compound, system, method, remark, result
SiH3SiH adsorbed on Si-terminated tetragonal WSi2(112), -, r²SCAN+rVV10//rev-vdW-DF2, the same calculation in rev-vdW-DF2 missed its lab check, formation energy w.r.t. SiH₄(g) + H₂(g) -0.91 eV
amorphous In-Ga-Zn oxide (In:Ga:Zn = 2:1:1), "O atom (neighbours In at 2.05 Å (which has 5 O), In at 2.14 Å (6 O), In at 2.20 Å (6 O)), defect-free, quenched sample 1, 1 eV broadening, energy scale calibrated to ZnO's measured peak", r²SCAN with half a core hole, not checked against measurements; a learned potential made the glass, oxygen K-edge photoabsorption cross section at peak 1 of 3 1.31 Mb; O K-edge absorption cross section at the 2nd of 3 peaks 0.66 Mb; O K-edge XANES intensity at the top of peak 3 of 3 (as a cross section) 0.83 Mb
diamond (carbon), "substitutional N neighboring the C self-interstitial, ground-state configuration in each charge state", HSE06, -, transition level ε(+1/0) measured from the VBM 0.71 eV; pressure coefficient of the (+1/0) transition level relative to the valence band maximum 0 meV/GPa; ∂(E_CBM − ε(+1/0))/∂P 5 meV/GPa
H2O/2OH defect from one additional water molecule in amorphous In-Ga-Zn-O (cation composition 1:3:6), "at a site beside a void where it rests at charge 0 as two hydroxyls, with O bonded to Zn at 2.02 Å, Zn at 2.12 Å, In at 2.28 Å, and O bonded to Zn at 1.97 Å, Ga at 1.99 Å, Fermi level at the conduction band minimum, against water vapour", HSE06, "a learned potential made the glass; not checked against measurements, and a related check on crystals missed; without dispersion; one site in one model", energy of formation for charge state 0 -0.93 eV
initially clean W(110) after adsorption of 28.3 F atoms per nm², 0.85 nm² surface cell, r²SCAN+rVV10, "a rebuilt layer, which a real surface needn't reach", "⟨q_Bader⟩, added F, CN_W = 2 -0.68 e; mean F-W bond length for added fluorine bonded to 2 W 2.077 Å"
Zr vacancy on Si-terminated C49 ZrSi2(130), "unreconstructed surface, lowest-energy termination", PBEsol, the same calculation in r2SCAN missed its lab check on pure metals' adatoms; its lowest form is Si vacancy plus Zr vacancy plus Si adatom; a lower path may exist; a lower form of the defect may exist; this ideal face wouldn't be stable in equilibrium, "migration barrier along [001] 2.57 eV; diffusion activation energy parallel to [001], including the defect formation energy, for the stoichiometric crystal at 300 °C 3.03 eV; ETS − E(lowest metastable state) on the migration path along [001] 2.43 eV"
Au adatom on suspended graphene with a 5-7 tilt grain boundary (misorientation angle 21.8°), -, rev-vdW-DF2 on r²SCAN+rVV10 geometries, not checked against measurements, out-of-plane migration barrier through the layer from the landing site 6.78 eV
one Re adatom on free-standing graphene containing a V3 triple vacancy, -, HSE06+rVV10 on r²SCAN+rVV10 geometries, the same calculation in r2SCAN+rVV10 missed its lab check, energy at the most stable site relative to an adatom on the pristine sheet -9.31 eV; energy at the top of the pass-through path measured from the adatom state on the pristine monolayer -9.18 eV